Computed values

When the band of the bend of SiH bonded to three Si (2 modes per cell) at the reacting site after the step BH3(g) → BH2* + H* (at two neighbouring top atoms (bare Si and bare Si)) on Si(111) covered with hydrogen except at the reacting site (simulation cell of 1.2 nm²) is calculated with rev-vdW-DF2 (remark: not checked against measurements; the product may have lower forms), the IR intensity per cell with the field normal to the surface is 0.0 km/mol.